Calculated properties

| Formula | Case | Theory | Remark | Result |
|---|---|---|---|---|
| amorphous oxide with a metal composition of In:Ga:Zn = 1:2:1 | O atom (bonded to 3 Ga; 2.56 Å from the defect) at interstitial H (charge +1; as a hydroxyl; nearest metals In at 2.7 Å, Ga at 2.9 Å, In at 2.9 Å, Ga at 3.2 Å and Ga at 3.3 Å) | r2SCAN | such values missed their lab check; a learned potential made the glass; includes a lasting rearrangement of the glass | ¹⁷O quadrupolar coupling constant C_Q 5.39 MHz; EFG tensor asymmetry 0.07 |
| amorphous oxide with a metal composition of In:Ga:Zn = 1:1:4 | O atom (of a hydroxyl; neighbours Zn at 1.96 Å (which has 4 O), Zn at 1.99 Å (5 O), In at 2.21 Å (4 O); H at 0.979 Å; 0.98 Å from the defect) at interstitial H (charge -1; as a hydroxyl; nearest metals Zn at 2.4 Å, Zn at 2.6 Å, Zn at 2.6 Å, Ga at 2.7 Å and In at 2.7 Å) | LAK on r²SCAN geometries | such values missed their lab check; a learned potential made the glass; the structure isn't a minimum in HSE06; it may ionize in a larger cell; metals trap two of the electrons, and in HSE06 such forms are almost never as stable as charge +1 | ¹⁷O quadrupolar coupling constant C_Q -5.29 MHz; EFG tensor asymmetry 0.07 |
| a-InGaZnO₄ obtained at a quenching rate of 270 K ps⁻¹ | O atom (bonded to 2 In, 1 Ga and 1 Zn at 1.84 to 2.20 Å), sample 7, generated by quenching, no defect introduced | r2SCAN | such values missed their lab check; a learned potential made the glass | ¹⁷O quadrupolar coupling constant C_Q 2.98 MHz; EFG tensor asymmetry 0.55 |
| amorphous oxide with a metal composition of In:Ga:Zn = 1:3:6 | O atom (bonded to 1 In, 1 Ga and 2 Zn; 3.05 Å from the defect) at an O vacancy holding one H (charge -1; as H on metal; the missing O was bonded to 1 In and 2 Zn; nearest metals Zn at 1.8 Å, In at 2.1 Å, Zn at 2.8 Å, Zn at 2.8 Å and Zn at 3.0 Å) | LAK on r²SCAN geometries | such values missed their lab check; a learned potential made the glass; it may ionize in a larger cell; metals trap two of the electrons, and in HSE06 such forms are almost never as stable as charge +1 | ¹⁷O quadrupolar coupling constant C_Q -2.18 MHz |
| amorphous In-Zn oxide (In:Zn = 5:1) | O atom (bonded to 3 In and 1 Zn; 3.82 Å from the defect) at interstitial H (charge -1; as a hydroxyl; nearest metals Zn at 2.1 Å, In at 2.5 Å, In at 2.5 Å, In at 2.6 Å and In at 3.2 Å) | r2SCAN | such values missed their lab check; a learned potential made the glass; it may ionize in a larger cell; metals trap two of the electrons, and in HSE06 such forms are almost never as stable as charge +1 | ¹⁷O quadrupolar coupling constant C_Q 3.65 MHz; EFG tensor asymmetry 0.77 |
| amorphous In-Ga mixed oxide with a molar In-to-Ga ratio of 3:1 | O atom (bonded to 1 In and 2 Ga; 2.29 Å from the defect) at interstitial H (charge -1; as H on metal; nearest metals In at 1.8 Å, In at 1.9 Å, Ga at 2.8 Å, Ga at 3.0 Å and Ga at 3.7 Å) | r2SCAN | such values missed their lab check; a learned potential made the glass; usually not the lowest form at this charge | ¹⁷O quadrupolar coupling constant C_Q -5.65 MHz; EFG tensor asymmetry 0.59 |
| amorphous oxide with a metal composition of In:Ga:Zn = 1:3:2 | O atom (bonded to 1 In and 2 Ga; 3.99 Å from the defect) at an O vacancy holding one H (charge +1; as H on metal; the missing O was bonded to 2 In, 1 Ga and 1 Zn; nearest metals In at 2.1 Å, In at 2.2 Å, Ga at 2.2 Å, Zn at 2.6 Å and Zn at 3.6 Å) | HSE06 on r²SCAN geometries | such values missed their lab check; a learned potential made the glass | ¹⁷O quadrupolar coupling constant C_Q 4.66 MHz |
| amorphous In-Ga mixed oxide with a molar In-to-Ga ratio of 2:1 | O atom (bonded to 3 Ga at 1.86 to 1.95 Å), sample 1, generated by quenching, no defect introduced | HSE06 on r²SCAN geometries | such values missed their lab check; a learned potential made the glass | ¹⁷O quadrupolar coupling constant C_Q 5.49 MHz |
| amorphous In-Zn oxide (In:Zn = 1:1) | O atom (bonded to 4 In; 3.14 Å from the defect) at interstitial H (charge -1; as a hydroxyl; nearest metals Zn at 2.7 Å, In at 2.7 Å, In at 2.8 Å, Zn at 2.8 Å and In at 3.0 Å) | r2SCAN | such values missed their lab check; a learned potential made the glass; it may ionize in a larger cell; metals trap two of the electrons, and in HSE06 such forms are almost never as stable as charge +1; includes a lasting rearrangement of the glass | ¹⁷O quadrupolar coupling constant C_Q -0.95 MHz; EFG tensor asymmetry 0.46 |
| amorphous In-Ga-Zn oxide (In:Ga:Zn = 2:2:1) | O atom (bonded to 2 In and 1 Ga; to 3 In and 1 Ga without the defect; 3.64 Å from the defect) at interstitial H (charge -1; as a hydroxyl; nearest metals Ga at 2.5 Å, In at 2.7 Å, Ga at 3.2 Å, In at 3.2 Å and Ga at 3.5 Å) | HSE06 on r²SCAN geometries | such values missed their lab check; a learned potential made the glass; it may ionize in a larger cell; metals trap two of the electrons, and in HSE06 such forms are almost never as stable as charge +1; includes a lasting rearrangement of the glass | ¹⁷O quadrupolar coupling constant C_Q 4.99 MHz |
| amorphous oxide with a metal composition of In:Ga:Zn = 2:1:1 | O atom (bonded to 2 In and 2 Zn; 3.64 Å from the defect) at an O vacancy holding one H (charge +1; as H on metal; the missing O was bonded to 4 In; nearest metals In at 2.0 Å, In at 2.3 Å, In at 2.5 Å, In at 2.7 Å and In at 3.6 Å) | r2SCAN | such values missed their lab check; a learned potential made the glass | ¹⁷O quadrupolar coupling constant C_Q -3.06 MHz; EFG tensor asymmetry 0.39 |
| amorphous In-Zn oxide (In:Zn = 1:2) | O atom (bonded to 4 In at 2.11 to 2.27 Å), defect-free, quenched sample 2 | r2SCAN | such values missed their lab check; a learned potential made the glass | ¹⁷O quadrupolar coupling constant C_Q 2.33 MHz; EFG tensor asymmetry 0.44 |
| amorphous In-Zn oxide (In:Zn = 1:5) | O atom (bonded to 4 Zn; 2.21 Å from the defect) at an O vacancy holding two H (charge +2; as one H on metal and a hydroxyl; the missing O was bonded to 1 In and 3 Zn; nearest metals Zn at 1.9 Å, Zn at 2.2 Å, In at 2.3 Å, Zn at 2.8 Å and Zn at 3.1 Å) | r2SCAN | such values missed their lab check; a learned potential made the glass | ¹⁷O quadrupolar coupling constant C_Q 3.11 MHz; EFG tensor asymmetry 0.75 |
| amorphous oxide with a metal composition of In:Ga:Zn = 4:2:3 | O atom (bonded to 2 In, 1 Ga and 1 Zn; 3.19 Å from the defect) at an O vacancy (charge 0; the missing O was bonded to 2 In, 1 Ga and 1 Zn; nearest metals In at 1.7 Å, Zn at 1.9 Å, In at 2.5 Å, Ga at 2.6 Å and Zn at 3.5 Å) | HSE06 on r²SCAN geometries | such values missed their lab check; a learned potential made the glass; it may ionize in a larger cell; the sign means little, as η is near 1 | ¹⁷O quadrupolar coupling constant C_Q -1.94 MHz |
| amorphous oxide with a metal composition of In:Ga:Zn = 3:2:1 | O atom (bonded to 1 In, 1 Ga and 1 Zn at 1.81 to 2.05 Å), sample 1, generated by quenching, no defect introduced | r2SCAN | such values missed their lab check; a learned potential made the glass | ¹⁷O quadrupolar coupling constant C_Q 3.60 MHz; EFG tensor asymmetry 0.79 |
| amorphous oxide with a metal composition of In:Ga:Zn = 1:1:2 | O atom (bonded to 1 In, 1 Ga and 2 Zn; 3.67 Å from the defect) at an O vacancy holding two H (charge 0; as two H on metals; the missing O was bonded to 1 In and 3 Zn; nearest metals Zn at 1.8 Å, In at 2.1 Å, Zn at 2.1 Å, Zn at 2.6 Å and Zn at 3.5 Å) | r2SCAN | such values missed their lab check; a learned potential made the glass; the sign means little, as η is near 1 | ¹⁷O quadrupolar coupling constant C_Q 1.97 MHz; EFG tensor asymmetry 1 |